Calculated properties

[harmonic transition-state theory on optB88-vdW//rev-vdW-DF2] elementary step AlH3Br* + * → AlH3* + Br* on Mo(110) (remark: the same calculation in rev-vdW-DF2 missed its lab check on barriers; no saddle, as the path falls straight to the products; further bonds break past the saddle): log10 of the backward rate constant in s⁻¹ (300 °C, per site at unit coverages) = 9.1
[harmonic transition-state theory on r2SCAN+rVV10//rev-vdW-DF2] SiBr3I_ads → SiBr2I_ads + Br_ads on silicon-terminated tetragonal WSi2(112) (remark: the same calculation in rev-vdW-DF2 missed its lab check on barriers; the barrier may be far too high, as the path may not begin at the reactant's lowest pose; the saddle is mainly another motion than the bond's breaking): log10 of the backward rate constant in s⁻¹ (300 °C, per site at unit coverages) = -6.4, log10 of the reaction probability per collision from the gas (300 °C) = -2.1